DFT results

formula	symmetry	functional	result
CaHf3TiSe8	R-3m	r2SCAN+rVV10	net μ_spin (SOC) 0.22 μB per formula unit
scandium oxide (ScO)	No. 194	DFT-r2SCAN	Bader volume averaged over Sc sites 10.4 Å^3; Bader volume averaged over O sites 11.7 Å^3
calcium lanthanum antimonide (Ca3LaSb3)	No. 198	r2SCAN+rVV10	calculated direct band gap 1.07 eV; calculated band-gap energy (incl. SOC) 0.87 eV
copper chromium tin selenide (CuCrSnSe4)	No. 74	DFT-r2SCAN	elastic constant C11 120 GPa; elastic constant C12 37.4 GPa; elastic constant C13 53.0 GPa; elastic constant C22 127 GPa; elastic constant C23 56.4 GPa; elastic constant C33 108 GPa
C16H18Br2N2NiO2S4	No. 2	r2SCAN+rVV10	4p-projected electron count per Br site in the occupied bands 4.9; DOS-weighted average of E − E_VBM over occupied Br 4p states -3.80 eV
intermetallic La3Y2Sn3	No. 193	DFT-r2SCAN	5d-projected electron count per La site in the occupied bands 2.1; occupied La 5d band center relative to the Fermi level -1.55 eV; 4f-projected electron count per La site in the occupied bands 0.1; occupied La 4f band center relative to the Fermi level -1.30 eV; 4d-projected electron count per Y site in the occupied bands 1.9; occupied Y 4d band center relative to the Fermi level -1.67 eV
intermetallic Y2CoRhGa	No. 44	DFT-r2SCAN	magnetic moment per atom 0.21 μB/atom
barium yttrium silver sulfide (Ba2YAg5S6)	No. 12	DFT-HSE06	calculated direct band gap 2.45 eV; calculated band-gap energy (incl. SOC) 2.23 eV
titanium tantalum oxide (TiTaO4)	No. 14	DFT-HSE06	max. abs. magnetic moment per Ti atom (within atomic spheres) 0.69 Bohr magnetons
scandium rhodium gallium germanide (Sc3RhGa3Ge2)	No. 189	DFT-r2SCAN	resistivity–mean free path product along the worst axis 34.6 ×10⁻¹⁶ Ω m²
Ba3CaTe2O9	No. 164	DFT-r2SCAN	Ba 5d PDOS at EF (states/eV/Ba atom) 0.00; Ca 3d PDOS at EF (states/eV/Ca atom) 0.004; Te 5s PDOS at EF (states/eV/Te atom) 0.020; Te 5p PDOS at EF (states/eV/Te atom) 0.007; O 2p PDOS at EF (states/eV/O atom) 0.009
Ba2Pb(OH)6	No. 148	r2SCAN+rVV10	electron band mass 2.00 m₀